HISS run on rhombohedral BiGeTe2 [R-3m] (remark: without LO-TO splitting) finished: maximum zone-center phonon frequency (no LO-TO splitting) = 148 cm-1
AM05 run on Be2Zn2STe3 [Pmm2] finished: average electron effective mass = 0.27 m_0